Calculated properties

[r2SCAN on r2SCAN+rVV10 geometries] bare (0001) β-Si3N4, surface N atom (bonded to 2 Si, and to In of the adsorbate; 0.2 Å below the adsorbate-free surface's top heavy atom) beside intact adsorbed InMe3, surface coverage 0.67 nm⁻² (remark: the surface is metastable, as it has a lower form; partly dissociated, with a bond stretched by over 18%; at best metastable, as a reacted form is lower): Bader charge of N (ground state) = -2.11 e, Bader charge of N (with the core hole, counting its charge) = -1.63 e